Computed values

## ordered Mg$_{0.4}$Cd$_{0.6}$Te in I-4m2, #119
DFT (r2SCAN) results
bulk modulus B$_{0}$: 39 GPa

## Cu3AuSn6 in R-3m
PET-OMat-S (machine-learned potential) results
bulk modulus B$_{0}$: 67 GPa

## PbMnWO6 in P312
DFT (r2SCAN) results
bulk modulus B$_{0}$: 111 GPa

## V$_{7}$Rh in Im-3m, #229
BEEF-vdW results
bulk modulus B$_{0}$: 198 GPa